DFT results

tetragonal TiAl(001)/cubic Sc2O3(110) junction by r2SCAN+rVV10 (remark: this method failed a lab check: work of separation) => work of separation 2.06 J/m²
cubic BaSnO3(100) covered by rhombohedral KHoS2(0001), coincidence cell 3 by r2SCAN+rVV10 with HSE06 band edges (remark: 4f levels left out) => valence offset (film less substrate) 2.09 eV, conduction offset (film less substrate) 2.69 eV